First-principles data

- Ca6 O8 Ti1 in Fm-3m, no. 225: r²SCAN crystallographic density D_x 3.31 g cm⁻³, E_hull (compound itself excluded from the hull) 15 meV/atom, atomisation energy per atom 5.94 eV atom⁻¹
- CaMgCu10 in Pmmm: r²SCAN crystallographic density D_x 6.85 g cm⁻³, E_hull (compound itself excluded from the hull) 28 meV/atom, atomisation energy per atom 3.62 eV atom⁻¹, N(E_F) 0.31 per eV per atom
- O7 Sc5 in C2/m, no. 12: GGA-PBEsol crystallographic density D_x 4.34 g cm⁻³, E_hull (compound itself excluded from the hull) 40 meV/atom, N(E_F) 0.11 per eV per atom
- Ru1 Si2 in Cmce, no. 64: r²SCAN crystallographic density D_x 6.25 g cm⁻³, E_hull (compound itself excluded from the hull) -46 meV/atom, atomisation energy per atom 5.77 eV atom⁻¹
- ZrSnTe4 in Cmc21: r2SCAN+rVV10 crystallographic density D_x 6.23 g cm⁻³, E_hull (compound itself excluded from the hull) 5 meV/atom, atomisation energy per atom 3.89 eV atom⁻¹
- dimagnesium tricarbide (Mg2C3) in C2/m, no. 12: r²SCAN crystallographic density D_x 2.58 g cm⁻³, E_hull (compound itself excluded from the hull) 123 meV/atom [expt.: density = 2.58 g/cm³ (β, monoclinic)]
- L10 NiPt: r2SCAN+rVV10 crystallographic density D_x 16.25 g cm⁻³, E_hull (compound itself excluded from the hull) -14 meV/atom, atomisation energy per atom 5.64 eV atom⁻¹, N(E_F) 1.00 per eV per atom
- Al1 Fe1 O3 P1 Sr2 in P4/nmm, no. 129: r²SCAN crystallographic density D_x 4.92 g cm⁻³, E_hull (compound itself excluded from the hull) -10 meV/atom, atomisation energy per atom 5.43 eV atom⁻¹, N(E_F) 0.04 per eV per atom